Calculated properties

HSE06 run on CaZn2Cu4 (I4/mmm) finished: theoretical E_gap = 0.00 eV
PBEsol run on ZrSrP2O8 (C2/m, monoclinic) (remark: without LO-TO splitting) finished: maximum zone-center phonon frequency (no LO-TO splitting) = 1180 cm-1
r2SCAN run on BeMgGeSiAs4 (I-4, tetragonal), in the unit cell of MnBeGeSiAs4 finished: theoretical lowest direct band-gap energy E_dir = 1.514 eV
r2SCAN+SOC run on CaBaS2 (R-3m, rhombohedral) finished: mean atomic volume = 27.9 Å³ per atom
PBEsol run on Cd3SnTe4 (I-42m, tetragonal) (remark: without LO-TO splitting) finished: maximum zone-center phonon frequency (no LO-TO splitting) = 146 cm-1
PBEsol run on ZnNiSc2 (P4/mmm, tetragonal) (remark: doubtful) finished: average v_F = 4.242 10⁵ m/s
PET-OMAD-S (machine-learned potential) run on Ru2LaAs2 (I4/mmm, tetragonal) finished: mean atomic volume = 18.3 Å³ per atom
r2SCAN run on InGa3As2N2 (Pm) finished: theoretical E_gap = 0.00 eV
PET-OMat-S (machine-learned potential) run on AgPtNiZn (I-4m2) finished: formation enthalpy = -0.12 eV atom⁻¹
TM run on AuAgY2Te (P-6m2, hexagonal) finished: electronic DOS in a window of about ±0.2 eV centered on the Fermi energy = 1.031 states/eV per atom
PET-OMat-S (machine-learned potential) run on Sn8AuAgIr2 (I4/mmm, tetragonal) finished: shear modulus (VRH average) = 14.64 GPa, Hill Young's modulus E_H = 41.20 GPa, highest phonon frequency at q = 0 for the cell used in the calculation = 160.3 cm-1, excess enthalpy over a mechanical mixture of P4/mmm IrAuSn4 and P4/mmm IrAgSn4 = 1.636 meV atom⁻¹, VRH Poisson's ratio = 0.406, aggregate compressional wave velocity V_P = 3.134 km/s
PBEsol run on Ga2AlPAs2 (P3m1), at 4 GPa finished: theoretical E_gap = 1.06 eV
mBJ run on LaGe2NbO8 (I-4m2, tetragonal) finished: theoretical E_gap = 3.29 eV
PET-OMat-S (machine-learned potential) run on ZnV2N (R-3m, rhombohedral) finished: shear modulus (VRH average) = 79.24 GPa, Hill Young's modulus E_H = 200.1 GPa, elastic constant C11 = 269.1 GPa, elastic constant C12 = 59.11 GPa, elastic constant C13 = 94.91 GPa, elastic constant C33 = 227.4 GPa
HSE06 run on Sc2AsS (R-3m, rhombohedral) (remark: doubtful: it includes the strain energy of another functional's geometry) finished: formation enthalpy = -1.84 eV atom⁻¹
HISS run on Pb5Se4Te (C2/m, monoclinic) finished: Θ_D (elastic) = 205.7 K